{"formula": "CaAu2Al", "sg": "#166", "case": "(11-20) surface plane, 6.7-Å-thick slab", "xc": "MACE-MPA-0 (machine-learned potential)", "surface energy γ [J m-2]": 0.77}
{"formula": "AgAl3", "sg": "#129", "case": "(110) surface plane, 10.2-Å-thick slab", "xc": "PET-OMAD-S (machine-learned potential)", "surface energy γ [J m-2]": 1.05}
{"formula": "Ni6Zn2Ge", "sg": "#189", "case": "(10-10) surface plane, 11.7-Å-thick slab", "xc": "vdW-DF2", "remark": "doubtful: it includes the strain energy of another functional's geometry", "surface energy γ [J m-2]": 1.16}
{"formula": "Ag3Cu2Al3", "sg": "#156", "case": "(11-20) surface plane, 5.7-Å-thick slab", "xc": "DFT (PBEsol)", "surface energy γ [J m-2]": 1.10}
{"formula": "CeSI", "sg": "Pbca", "case": "(001) surface, 3.7 Å film", "xc": "DFT (PBEsol)", "surface energy γ [J m-2]": 0.57}
{"formula": "ScBi2AlO6", "sg": "P21/c", "case": "(010) surface, 8.4 Å film", "xc": "DFT (PBEsol)", "surface energy γ [J m-2]": 0.99}
{"formula": "TaNb6Co6", "sg": "#166", "case": "(10-11) surface plane, 4.2-Å-thick slab", "xc": "MS-PBEl", "remark": "doubtful: it includes the strain energy of another functional's geometry", "surface energy γ [J m-2]": 2.87}
{"formula": "Ti3MoC4", "sg": "#166", "case": "(11-20) surface plane, 4.6-Å-thick slab", "xc": "DFT (PBEsol)", "surface energy γ [J m-2]": 3.71}
{"formula": "RuPtZnAl", "sg": "#216", "case": "(110) surface plane, 4.2-Å-thick slab", "xc": "DFT (PBEsol)", "surface energy γ [J m-2]": 2.16}
{"formula": "InGa4Sb5", "sg": "Imm2", "case": "(100) surface, 8.8 Å film", "xc": "BEEF-vdW", "remark": "doubtful: it includes the strain energy of another functional's geometry", "surface energy γ [J m-2]": 0.44}
{"formula": "ZrRh5Al4", "sg": "P4/mmm", "case": "(110) surface, 8.4 Å film", "xc": "SevenNet-0 (machine-learned potential)", "surface energy γ [J m-2]": 1.64}
{"formula": "Ga3NPSb", "sg": "Cm", "case": "(010) surface, 5.6 Å film", "xc": "DFT (PBEsol)", "surface energy γ [J m-2]": 0.66}
{"formula": "half-Heusler ZrPdGe", "case": "(110) surface plane, 6.5-Å-thick slab", "xc": "DFT (PBEsol)", "surface energy γ [J m-2]": 2.07}
{"formula": "CaNbO4", "sg": "#2", "case": "(110) surface plane, 3.7-Å-thick slab", "xc": "DFT (PBEsol)", "surface energy γ [J m-2]": 0.55}
{"formula": "Ti3TaAl2C2", "sg": "#156", "case": "(11-20) surface plane, 7.6-Å-thick slab", "xc": "hybrid DFT (HSE06)", "remark": "doubtful: it includes the strain energy of another functional's geometry", "surface energy γ [J m-2]": 2.82}
{"formula": "PdNiSn2", "sg": "#164", "case": "(10-10) surface plane, 6.9-Å-thick slab", "xc": "hybrid DFT (HSE06)", "remark": "doubtful: it includes the strain energy of another functional's geometry", "surface energy γ [J m-2]": 1.03}